Simulation summary

Task: estimate the r2SCAN meta-GGA result for a Ga atom (bonded to 5 O; to 4 O without the defect; 3.50 Å from the defect) at an O vacancy (charge +2; the missing O was bonded to 4 In; nearest metals In at 2.3 Å, In at 2.3 Å, In at 2.6 Å, In at 2.6 Å and In at 3.3 Å) in amorphous In-Ga-Zn oxide (In:Ga:Zn = 4:2:3) (remark: such values missed their lab check; a learned potential made the glass).
Answer: C_Q (e²qQ/h) of ⁷¹Ga -23.5 MHz and ηQ 0.54

Q: What does LAK on r2SCAN geometries give for a Ga atom (bonded to 4 O; 3.69 Å from the defect) at an O vacancy holding one H (charge +1; as H on metal; the missing O was bonded to 1 Ga and 2 Zn; nearest metals Ga at 1.8 Å, Zn at 1.9 Å, Zn at 2.3 Å, Zn at 2.6 Å and Ga at 3.3 Å) in amorphous In-Ga-Zn-O (In:Ga:Zn = 1:3:6) (remark: such values missed their lab check; a learned potential made the glass)?
A: The C_Q (e²qQ/h) of ⁷¹Ga is -7.4 MHz.

Task: estimate the r2SCAN with semicore states result for a Ga atom (bonded to 5 O at 1.84 to 2.21 Å) in amorphous In-Ga-Zn-O (In:Ga:Zn = 2:1:1) (undefected host, quenched structure no. 3) (remark: such values missed their lab check; a learned potential made the glass).
Answer: C_Q (e²qQ/h) of ⁷¹Ga -20.2 MHz

Task: estimate the LAK on r2SCAN geometries result for a Ga atom (bonded to 4 O; 3.64 Å from the defect) at an O vacancy holding one H (charge +1; as H on metal; the missing O was bonded to 2 In and 2 Zn; nearest metals Zn at 1.7 Å, Zn at 2.0 Å, In at 2.1 Å, In at 3.0 Å and In at 3.5 Å) in amorphous InGaZnO4 cooled from the melt at 270 K/ps (remark: such values missed their lab check; a learned potential made the glass).
Answer: C_Q (e²qQ/h) of ⁷¹Ga 10.4 MHz